DFT results

formula  space group  case  functional  energy difference ΔE with respect to the unstrained lattice [meV/atom]  σ_uniaxial (tensile > 0) [GPa]
monoclinic MgGeO3  Cm  [100] axis strained uniaxially by +0.5%  PBEsol  0.052  0.510
spinel HgCr2S4  -  [110] axis strained uniaxially by -1%  PET-OMat-S (machine-learned potential)  0.481  -0.891